DFT results

In2NpBr4Cl2 (space group C2/m) / r²SCAN+rVV10 / absolute local spin moment on Np including SOC 2.72 Bohr magnetons / spin contribution to the total magnetic moment with SOC 2.87 μB per formula unit
SrTiSn3 (space group P63/mmc) / r²SCAN / absolute local spin moment on Ti including SOC 0.18 Bohr magnetons
KWF5 (space group C2/c) / r²SCAN+U / absolute local spin moment on W including SOC 0.87 Bohr magnetons
MnPd3Pt2 (space group Cmmm) / r²SCAN / absolute local spin moment on Mn including SOC 4.12 Bohr magnetons / absolute local spin moment on Pd including SOC 0.15 Bohr magnetons
Tl3Zn2NiF9 (space group P-3m1) / r²SCAN+U / absolute local spin moment on Ni including SOC 1.76 Bohr magnetons
NaCa2OsO6 (space group P21/c) / r²SCAN / absolute local spin moment on Os including SOC 0.39 Bohr magnetons / spin contribution to the total magnetic moment with SOC 0.93 μB per formula unit
Y4PuSe5 (space group Immm) / r²SCAN / absolute local spin moment on Pu including SOC 4.95 Bohr magnetons
Mn2AgAu8 (space group C2/m) / r²SCAN / absolute local spin moment on Mn including SOC 4.26 Bohr magnetons
CuHgMn2O6 (space group C2/m) / r²SCAN+U / absolute local spin moment on Cu including SOC 0.63 Bohr magnetons / absolute local spin moment on Mn including SOC 2.60 Bohr magnetons
Ru2TaSn (space group I4/mmm) / r²SCAN / absolute local spin moment on Ru including SOC 0.57 Bohr magnetons
Mn6Rh5Au (space group Immm) / r²SCAN / absolute local spin moment on Mn including SOC 3.95 Bohr magnetons
Cr5Te4Se4 (space group C2/m) / r²SCAN / absolute local spin moment on Te including SOC 0.21 Bohr magnetons / absolute local spin moment on Se including SOC 0.16 Bohr magnetons / spin contribution to the total magnetic moment with SOC 14.44 μB per formula unit
Sr6RuIr2O12 (space group C2/m) / r²SCAN / absolute local spin moment on Ru including SOC 1.11 Bohr magnetons / spin contribution to the total magnetic moment with SOC 2.91 μB per formula unit
Rb2SrPuBr6 (space group P21/c) / r²SCAN+U / absolute local spin moment on Pu including SOC 5.44 Bohr magnetons / spin contribution to the total magnetic moment with SOC 5.87 μB per formula unit
K2Li2PaS4 (space group C2/m) / r²SCAN / absolute local spin moment on Pa including SOC 0.85 Bohr magnetons
KPuTeSe (space group R3m) / r²SCAN+rVV10 / absolute local spin moment on Pu including SOC 4.68 Bohr magnetons / spin contribution to the total magnetic moment with SOC 4.86 μB per formula unit
Co2NiPt9 (space group P4/mmm) / r²SCAN / absolute local spin moment on Co including SOC 2.28 Bohr magnetons / absolute local spin moment on Ni including SOC 0.92 Bohr magnetons / absolute local spin moment on Pt including SOC 0.25 Bohr magnetons / spin contribution to the total magnetic moment with SOC 7.45 μB per formula unit
Np2Tc3Ge4 (space group P21/c) / r²SCAN / absolute local spin moment on Np including SOC 3.30 Bohr magnetons / spin contribution to the total magnetic moment with SOC 6.33 μB per formula unit
K2Ba2NpO6 (space group C2/m) / r²SCAN / absolute local spin moment on Np including SOC 0.95 Bohr magnetons / spin contribution to the total magnetic moment with SOC 0.95 μB per formula unit
Ba2CdReO6 (space group Fm-3m) / r²SCAN / absolute local spin moment on Re including SOC 0.42 Bohr magnetons / spin contribution to the total magnetic moment with SOC 0.95 μB per formula unit
Li3LaNp2S6 (space group C2/m) / r²SCAN / absolute local spin moment on Np including SOC 3.46 Bohr magnetons
Bi4Mn6O19 (space group I23) / r²SCAN+U / absolute local spin moment on Mn including SOC 2.57 Bohr magnetons / spin contribution to the total magnetic moment with SOC 15.97 μB per formula unit
Na2CuHgBr6 (space group P1) / r²SCAN+U+rVV10 / absolute local spin moment on Cu including SOC 0.46 Bohr magnetons
Mn5Pt6Cu (space group Immm) / r²SCAN / absolute local spin moment on Mn including SOC 4.01 Bohr magnetons